When GdLaH2Cl4 (P-6m2) is calculated with r2SCAN+rVV10, the average volume per atom is 21 Å³ per atom.
We ran r²SCAN on Ba2NpVO6 (Fm-3m) and found that its average volume per atom is 14 Å³ per atom.
We ran r2SCAN+rVV10 on Rb2SrCaCl6 (P21/c) and found that its average volume per atom is 31 Å³ per atom.
When PuU4O10 (R-3m) is calculated with r2SCAN+U, the average volume per atom is 14 Å³ per atom.
We ran r²SCAN on Pt2VTa (Cmmm) and found that its average volume per atom is 15 Å³ per atom.
We ran r2SCAN+rVV10 on PaLiS3 (C2/m) and found that its average volume per atom is 24 Å³ per atom.
We ran r²SCAN on ZrHfCTe (P6_3mc) and found that its average volume per atom is 18 Å³ per atom.
When Ir4PbS8 (C2) is calculated with r²SCAN, the average volume per atom is 18 Å³ per atom.
When Sn2PtFeTa2 (I-42d) is calculated with r²SCAN, the average volume per atom is 19 Å³ per atom.
When VRb3OF5 (I4mm) is calculated with r2SCAN+U, the average volume per atom is 18 Å³ per atom.
When PtHgNa2I6 (P1) is calculated with r2SCAN+rVV10, the average volume per atom is 36 Å³ per atom.
We ran r²SCAN on Zn11CrHf (C2/m) and found that its average volume per atom is 15 Å³ per atom.
When Zr2MnK2Se6 (C2/m) is calculated with r2SCAN+rVV10, the average volume per atom is 27 Å³ per atom.
When RuMnLi2O6 (C2) is calculated with r2SCAN+U, the average volume per atom is 10 Å³ per atom.
We ran r²SCAN on RuScY2 (Pnma) and found that its average volume per atom is 25 Å³ per atom.
We ran r²SCAN on Mn2Nb6Ti (C2/m) and found that its average volume per atom is 17 Å³ per atom.